Calculated properties

Crystal, Space group, Case, Method, Remark, Result, experiment
ordered Hf0.25Zr0.75S2, "I-42m, no. 121", -, DFT-r2SCAN, -, mean electron mass 0.33 electron masses, -
C2SiW, "R3m, no. 160", -, DFT-PBEsol, -, density of states within about 0.2 eV of the Fermi level 0.395 states/eV per atom; mean Fermi velocity 3.427 10⁵ m/s, -
C3NSc5, "P63mc, no. 186", at 1.5 GPa, MACE-MPA-0 (machine-learned potential), -, volume 15 Å³ per atom, -
LuO3Sc, "P3m1, no. 156", -, DFT-PBE, doubtful; without LO-TO splitting, top optical phonon 536 cm⁻¹, -
Ba2ZrTiO6, Fm-3m, -1% biaxial strain in the (001) plane, rigid-ion Morse (force field), -, "energy relative to the unstrained cell 2.420 meV/atom; mean in-plane stress, positive in tension -2.882 GPa", -
rock-salt NaF, Fm-3m, -, HSE06@PBE, -, calculated band gap 8.2 eV, band gap = 11.0 eV
AlCuNi, "Pmmm, no. 47", -, DFT-PBEsol, -, transverse speed of sound in a polycrystal 3.005 km/s; elastic Debye temperature 416.1 K, -
antifluorite Rb2S, Fm-3m, -, DFT-PBE, -, lattice constant a 7.802 Å; density 2.839 g/cm³; mean distance to the nearest neighbour 3.378 Å; shortest distance from Rb to its first shell of neighbours 3.378 Å; longest distance from Rb to its first shell of neighbours 3.378 Å, "a = 7.66 Å (CaF2 type), density = 2.91 g/cm³ (cubic, 298 K)"